Computed values

Within RPBE//rev-vdW-DF2, NH2NH adsorbed on Mo(110) precovered with 2.3 (Cp) per nm² (1.75 nm² cell) (remark: the same calculation in rev-vdW-DF2 missed its lab check on clean surfaces) is found to have a formation energy referenced to gas-phase NH3 and H2 of 1.12 eV.
HCO on CO/Ru(0001) at a precoverage of 9.8 CO/nm² (lateral cell area: 1.02 nm²) was studied in RPBE//rev-vdW-DF2 (remark: the same calculation in rev-vdW-DF2 missed its lab check on clean surfaces), where its E_f [CH4(g)/H2O(g)/H2(g) reference] equals 2.40 eV.
Within HISS, N_O in a-InGaZnO4 (O site, original bond lengths 1.97 Å (Zn) and 2.06, 2.20, 2.21 Å (In), Fermi energy at the CBM, relative to ½N2 and ½O2) (remark: a learned potential made the glass; not checked against measurements, and a related check on crystals missed; a single hole may be bound too weakly; one site in one model) is found to have a formation energy of the defect in the 0 charge state of 5.04 eV.
Within RPBE//rev-vdW-DF2, Rh(C2H4)2Cp adsorbed on Rh(111) precovered with 10.2 O per nm² (lateral cell area: 1.57 nm²) (remark: the same calculation in rev-vdW-DF2 missed its lab check on clean surfaces) is found to have a formation energy (against Rh(C2H4)2Cp(g)) of 0.45 eV.